DFT (r2SCAN) gives C1 S1 Ti3 in Cmcm a nearest-neighbour Ti–C distance of 2.08 angstrom and a nearest-neighbour Ti–S distance of 2.42 angstrom.

DFT (r2SCAN) predicts that In1 Mn7 N2 in P4/mmm has a nearest-neighbour Mn–N distance of 1.97 angstrom, a shortest Mn–Mn bond length of 2.76 angstrom and a nearest-neighbour Mn–In distance of 2.85 angstrom.

r²SCAN+U predicts that F12 Mg1 Tl2 V3 in C2/m has a nearest-neighbour V–F distance of 1.91 angstrom, a nearest-neighbour Mg–F distance of 1.97 angstrom and a nearest-neighbour Tl–F distance of 2.79 angstrom.

r²SCAN+U predicts that Cd2 Co1 F8 Sr1 in P2/m has a nearest-neighbour Co–F distance of 2.15 angstrom, a nearest-neighbour Cd–F distance of 2.28 angstrom and a nearest-neighbour Sr–F distance of 2.40 angstrom.